First-principles data

With DFT (PBEsol), we obtain for Pt substituting for Fe (next to 4 Fe and 4 Si) in Fe3Si (Fm-3m) (1 in 24) a substitution energy of 0.10 eV.
With r2SCAN+SOC, we obtain for a (100)-oriented PtTe5 surface (Cmmm) (8.2 Å film) (remark: doubtful) a density of states within about 0.2 eV of the Fermi energy of 0.610 states/eV per atom.
Calculations on Cd6S5Se (P31m) with vdW-DF3-opt1 yield a theoretical largest E_g near the Fermi energy of 0.923 eV and a theoretical energy separation between the highest filled and lowest empty states of 0.923 eV.
Calculations on HfSn2S5Se (Cm) with rev-vdW-DF2 yield an orientationally averaged effective hole mass (harmonic average) of 0.487 mₑ and a ΔE_mix vs. Cm Hf3S5Se and Cm Sn3S5Se of 32.07 meV atom⁻¹.
With r2SCAN meta-GGA, we obtain for Sc5SiS5 (C2/m) an E_f of -1.98 eV atom⁻¹.
Calculations on CaMg5Ag2 (Immm) with MACE-MPA-0 (machine-learned potential) yield an E_f of -0.16 eV atom⁻¹.
With PET-OMat-S (machine-learned potential), we obtain for the neutral V(Al) defect (site 3 of 3) in MgY2Pd3Al4 (P-4m2) (30-atom cell, from the pure elements) a formation enthalpy of 0.61 eV.
With HSE12s, we obtain for a (10-10)-oriented Sn3Sb2Se6 surface (P-31m) (12.1 Å film) (remark: doubtful: the cell's symmetry or starting geometry may have kept it from a lower structure) a theoretical energy gap of 0.00 eV.
With DFT (PBEsol), we obtain for the Zn(Ga) defect in ScIrGa (Pnma) (1 in 8) a substitution energy of 0.72 eV.
With HISS+SOC, we obtain for a nanosheet of MoSSe (Pnnm) (1 layer) a theoretical minimum direct energy gap of 2.030 eV and an orientationally averaged effective hole mass (harmonic average) of 0.429 mₑ.
With DFT (PBEsol), we obtain for a (110)-oriented Mn2FeAs surface (F-43m) (10.0 Å film) (remark: doubtful) a density of states within about 0.2 eV of the Fermi energy of 0.751 states/eV per atom, a spin polarization near the Fermi level of 55.81 % and a maximum atom-resolved spin moment of 3.109 μB.
Calculations on the Se(C) defect in MAX-phase V2GaC (1 in 8) with DFT (PBEsol) yield a substitution energy of 3.84 eV.
With r2SCAN+SOC, we obtain for the (110) surface of In5S7 (C2/m) (10.8 Å film) (remark: doubtful: it includes the strain energy of another functional's geometry) a surface energy per unit area of 0.40 J/m^2.
Calculations on the neutral V(Zr) defect (next to 3 Se and 3 Te) in HfZr2Se3Te3 (P3m1) (36-atom cell) with HSE12s yield a density of states within about 0.4 eV of the Fermi energy of 0.157 states/eV per atom.
Calculations on Al3Ga5As7Sb (Pm) with DFT (PBEsol) (remark: doubtful: the gap is so narrow that the bands may be inverted) yield an orientationally averaged effective hole mass (harmonic average) of 0.121 mₑ.
With HSE06 hybrid DFT, we obtain for a (100)-oriented InGa4As4Sb surface (Imm2) (8.3 Å film) an E_vac − E_VBM of 5.12 eV.